First-principles data

a-In-Ga-O (cation ratio In:Ga = 2:1), In atom (with a share of the trapped electrons; neighbours O at 2.05, 2.25 and 2.35 Å; H at 2.23 Å; nearest metal In at 2.91 Å; 1.71 Å from the defect) at an O vacancy with one H 2.6 Å away (charge -1; as H on metal; the missing O was bonded to 3 In and 1 Ga; the metals nearest to the vacant site are In at 1.7 Å, Ga at 2.2 Å, In at 2.2 Å, Ga at 2.5 Å and Ga at 3.5 Å)
functional: r2SCAN meta-GGA
remark: such values missed their lab check, which had only other elements; a learned potential made the glass; metals trap two of the electrons, and in HSE06 such forms are almost never as stable as charge +1
quadrupole coupling C_Q of ¹¹⁵In: -435 MHz
field-gradient asymmetry η: 0.79

amorphous indium gallium zinc oxide with an atomic ratio of In:Ga:Zn = 4:1:1, In atom (neighbours O at 2.03, 2.08, 2.09 and 2.10 Å; nearest metal In at 3.13 Å; 2.41 Å from the defect) at an O vacancy (charge +2; the missing O was bonded to 4 In; nearest metals In at 2.2 Å, In at 2.4 Å, In at 2.5 Å, In at 2.7 Å and In at 3.6 Å)
functional: HSE06 on r²SCAN geometries
remark: such values missed their lab check, which had only other elements; a learned potential made the glass
quadrupole coupling C_Q of ¹¹⁵In: -212 MHz
field-gradient asymmetry η: 0.65

a-In-Ga-O (cation ratio In:Ga = 1:1), In atom (bonded to 5 O; 3.11 Å from the defect) at an O vacancy holding one H (charge +1; as H on metal; the missing O was bonded to 3 In and 1 Ga; nearest metals In at 2.5 Å, In at 2.5 Å, In at 2.7 Å, Ga at 2.7 Å and In at 3.0 Å)
functional: HSE06 on r²SCAN geometries
remark: such values missed their lab check, which had only other elements; a learned potential made the glass; includes a lasting rearrangement of the glass; the sign means little, as η is near 1
quadrupole coupling C_Q of ¹¹⁵In: 167 MHz

amorphous In-Ga-Zn oxide (In:Ga:Zn = 5:1:6), In atom (bonded to 6 O at 2.10 to 2.25 Å), defect-free, quenched sample 6
functional: r2SCAN meta-GGA
remark: such values missed their lab check, which had only other elements; a learned potential made the glass; the sign means little, as η is near 1
quadrupole coupling C_Q of ¹¹⁵In: -138 MHz
field-gradient asymmetry η: 1

amorphous indium gallium zinc oxide with an atomic ratio of In:Ga:Zn = 3:2:1, In atom (bonded to 4 O at 2.04 to 2.08 Å), defect-free, melt-quenched sample 7
functional: HSE06 on r²SCAN geometries
remark: such values missed their lab check, which had only other elements; a learned potential made the glass
quadrupole coupling C_Q of ¹¹⁵In: -162 MHz

amorphous In-Ga-Zn oxide (In:Ga:Zn = 2:3:1), In atom (bonded to 6 O at 2.10 to 2.45 Å), defect-free, quenched sample 6
functional: r2SCAN meta-GGA
remark: such values missed their lab check, which had only other elements; a learned potential made the glass
quadrupole coupling C_Q of ¹¹⁵In: -248 MHz
field-gradient asymmetry η: 0.78

In2O3 in the amorphous phase, In atom (with a share of the trapped electrons; neighbours O at 2.14, 2.20, 2.20, 2.28 and 2.30 Å; nearest metal In at 3.14 Å; 2.22 Å from the defect) at an O vacancy (charge 0; the missing O was bonded to 4 In; nearest metals In at 2.0 Å, In at 2.2 Å, In at 2.5 Å, In at 2.5 Å and In at 3.4 Å)
functional: HSE06 on r²SCAN geometries
remark: such values missed their lab check, which had only other elements; a learned potential made the glass; it may ionize in a larger cell; the sign means little, as η is near 1
quadrupole coupling C_Q of ¹¹⁵In: 149 MHz
field-gradient asymmetry η: 0.96

melt-quenched amorphous InGaZnO4 (quench rate 3 K/ps), In atom (bonded to 6 O; 2.83 Å from the defect) at interstitial H (charge -1; as H on metal; nearest metals Ga at 1.8 Å, In at 1.9 Å, Ga at 2.6 Å, In at 2.8 Å and Zn at 3.5 Å)
functional: r2SCAN meta-GGA
remark: such values missed their lab check, which had only other elements; a learned potential made the glass; usually not the lowest form at this charge; includes a lasting rearrangement of the glass
quadrupole coupling C_Q of ¹¹⁵In: -294 MHz
field-gradient asymmetry η: 0.79

amorphous indium gallium zinc oxide with an atomic ratio of In:Ga:Zn = 10:1:1, In atom (bonded to 5 O; 3.66 Å from the defect) at an O vacancy (charge +2; the missing O was bonded to 3 In and 1 Ga; nearest metals Ga at 2.0 Å, In at 2.3 Å, In at 2.4 Å, In at 2.9 Å and In at 3.5 Å)
functional: r2SCAN meta-GGA
remark: such values missed their lab check, which had only other elements; a learned potential made the glass; includes a lasting rearrangement of the glass
quadrupole coupling C_Q of ¹¹⁵In: 223 MHz
field-gradient asymmetry η: 0.49

a-In-Zn-O (cation ratio In:Zn = 2:1), In atom (bonded to 6 O at 2.08 to 2.29 Å), defect-free, melt-quenched sample 3
functional: r2SCAN meta-GGA
remark: such values missed their lab check, which had only other elements; a learned potential made the glass
quadrupole coupling C_Q of ¹¹⁵In: -152 MHz
field-gradient asymmetry η: 0.76

amorphous indium gallium zinc oxide with an atomic ratio of In:Ga:Zn = 1:2:1, In atom (bonded to 5 O and 1 H; to 6 O without the defect; 1.85 Å from the defect) at an O vacancy with one H 2.3 Å away (charge -1; as H on metal; the missing O was bonded to 1 In, 2 Ga and 1 Zn; the metals nearest to the vacant site are Ga at 1.6 Å, In at 1.7 Å, Ga at 2.5 Å, Zn at 2.6 Å and In at 3.7 Å)
functional: LAK on r²SCAN geometries
remark: such values missed their lab check, which had only other elements; a learned potential made the glass; metals trap two of the electrons, and in HSE06 such forms are almost never as stable as charge +1
quadrupole coupling C_Q of ¹¹⁵In: 285 MHz

amorphous indium gallium zinc oxide with an atomic ratio of In:Ga:Zn = 2:1:2, In atom (bonded to 5 O; to 4 O without the defect; 3.53 Å from the defect) at an O vacancy holding one H (charge +1; as H on metal; the missing O was bonded to 2 In and 1 Zn; nearest metals In at 2.0 Å, Zn at 2.1 Å, In at 2.1 Å, Zn at 2.9 Å and Ga at 3.6 Å)
functional: r2SCAN meta-GGA
remark: such values missed their lab check, which had only other elements; a learned potential made the glass
quadrupole coupling C_Q of ¹¹⁵In: 227 MHz
field-gradient asymmetry η: 0.70

a-In-Zn-O (cation ratio In:Zn = 5:1), In atom (neighbours O at 2.14, 2.19, 2.23, 2.27 and 2.50 Å; H at 1.79 Å; nearest metal In at 3.30 Å; 1.79 Å from the defect) at interstitial H (charge -1; as H on metal; nearest metals In at 1.8 Å, In at 2.2 Å, In at 2.8 Å, In at 3.0 Å and In at 3.3 Å)
functional: HSE06 on r²SCAN geometries
remark: such values missed their lab check, which had only other elements; a learned potential made the glass; the structure isn't a minimum in HSE06; usually not the lowest form at this charge
quadrupole coupling C_Q of ¹¹⁵In: -363 MHz
field-gradient asymmetry η: 0.07

amorphous indium gallium zinc oxide with an atomic ratio of In:Ga:Zn = 3:1:1, In atom (bonded to 6 O; 2.81 Å from the defect) at interstitial H (charge -1; as a hydroxyl; nearest metals In at 2.3 Å, Zn at 2.3 Å, Zn at 2.6 Å, In at 2.7 Å and In at 2.8 Å)
functional: LAK on r²SCAN geometries
remark: such values missed their lab check, which had only other elements; a learned potential made the glass; it may ionize in a larger cell; metals trap two of the electrons, and in HSE06 such forms are almost never as stable as charge +1
quadrupole coupling C_Q of ¹¹⁵In: 163 MHz

a-In-Zn-O (cation ratio In:Zn = 1:2), In atom (bonded to 5 O; 3.53 Å from the defect) at an O vacancy (charge 0; the missing O was bonded to 2 In and 2 Zn; nearest metals In at 1.5 Å, Zn at 1.9 Å, Zn at 2.4 Å, In at 2.5 Å and Zn at 2.9 Å)
functional: HSE06 on r²SCAN geometries
remark: such values missed their lab check, which had only other elements; a learned potential made the glass; includes a lasting rearrangement of the glass
quadrupole coupling C_Q of ¹¹⁵In: 145 MHz

amorphous In-Ga oxide (In:Ga = 3:1), In atom (bonded to 4 O; 3.06 Å from the defect) at an O vacancy (charge +2; the missing O was bonded to 2 In and 1 Ga; nearest metals Ga at 2.1 Å, In at 2.5 Å, In at 2.7 Å, In at 3.1 Å and In at 3.2 Å)
functional: r2SCAN meta-GGA
remark: such values missed their lab check, which had only other elements; a learned potential made the glass
quadrupole coupling C_Q of ¹¹⁵In: -226 MHz
field-gradient asymmetry η: 0.27

amorphous In-Zn oxide (In:Zn = 1:1), In atom (bonded to 5 O and 1 H; to 5 O without the defect; 1.93 Å from the defect) at an O vacancy holding two H (charge 0; as two H on metals; the missing O was bonded to 3 In; nearest metals In at 1.9 Å, In at 2.3 Å, In at 2.4 Å, Zn at 3.2 Å and Zn at 3.3 Å)
functional: LAK on r²SCAN geometries
remark: such values missed their lab check, which had only other elements; a learned potential made the glass; includes a lasting rearrangement of the glass
quadrupole coupling C_Q of ¹¹⁵In: 214 MHz

amorphous indium gallium zinc oxide with an atomic ratio of In:Ga:Zn = 1:3:6, In atom (bonded to 5 O; 2.91 Å from the defect) at interstitial H (charge +1; as a hydroxyl; nearest metals Zn at 2.3 Å, Zn at 2.4 Å, Zn at 2.8 Å, Zn at 2.9 Å and In at 2.9 Å)
functional: r2SCAN meta-GGA
remark: such values missed their lab check, which had only other elements; a learned potential made the glass
quadrupole coupling C_Q of ¹¹⁵In: 117 MHz
field-gradient asymmetry η: 0.76

a-In-Ga-O (cation ratio In:Ga = 1:2), In atom (bonded to 6 O; 2.46 Å from the defect) at an O vacancy holding two H (charge +2; as one H on metal and a hydroxyl; the missing O was bonded to 2 Ga; nearest metals Ga at 1.8 Å, Ga at 2.0 Å, Ga at 2.7 Å, In at 3.3 Å and In at 3.5 Å)
functional: r2SCAN meta-GGA
remark: such values missed their lab check, which had only other elements; a learned potential made the glass
quadrupole coupling C_Q of ¹¹⁵In: 182 MHz
field-gradient asymmetry η: 0.61